Simulation summary

* Mo2N3 in Cmcm, (021) surface: GGA-PBEsol electron work function 5.40 eV
* MgW₂N₄ in R3̄m, #166, (0001) face: r2SCAN meta-GGA electron work function 7.02 eV
* ScTa₂N₂ in R3̄m, #166, (011̄8) face: r2SCAN meta-GGA electron work function 3.51 eV
* GaCr₂O₅ in Cmcm, #63, (023) face: r2SCAN+rVV10 electron work function 5.36 eV
* MnTh₂N₃ in Immm, #71, (105) face: r2SCAN+rVV10 electron work function 2.77 eV
* Ta₅Ge₃ in I4/mcm, #140, (001) face: r2SCAN meta-GGA electron work function 3.91 eV
* MnFe2B in Pnma, (011) surface: r2SCAN meta-GGA electron work function 3.92 eV
* Ni₂AlSi in P4/mmm, #123, (103) face, spin polarization neglected: r2SCAN meta-GGA electron work function 4.70 eV
* Ta₄Co₃Au₂ in I4/mcm, #140, (001) face: r2SCAN meta-GGA electron work function 4.19 eV
* TaWC2 in P63/mmc, (10-12) surface: r2SCAN meta-GGA electron work function 4.17 eV
* IrGe₂ in Cmce, #64, (201) face: r2SCAN meta-GGA electron work function 4.85 eV
* Ta₃Hg₂C₂ in R3̄m, #166, (0001) face: GGA-PBEsol electron work function 4.63 eV
* Ba₂TiTaO₆ in Fm3̄m, #225, (110) face: r2SCAN meta-GGA electron work function 3.19 eV
* Pd₂HgAl in P4/mmm, #123, (001) face: r2SCAN meta-GGA electron work function 3.85 eV
* InHf₂S₄ in P2/m, #10, (001) face: r2SCAN+rVV10 electron work function 3.42 eV
* LuReC₂ in P6₃/mmc, #194, (101̄3) face: r2SCAN meta-GGA electron work function 3.23 eV